Formula  Case  Method  Change in outward dipole moment per cell after the reaction step and removal of any gaseous product, relative to the surface before the step [e Å]
α-cristobalite SiO2(101) slab terminated by 4.9 single Si–OH groups per nm² of surface  etch step (*O)SiF3 + ClF3(g) → *OClF2 + SiF4(g) (ClF3 breaking the last Si-O back bond; once the site has reacted with 2 HF), 1.63 nm² cell  r2SCAN+rVV10  -0.14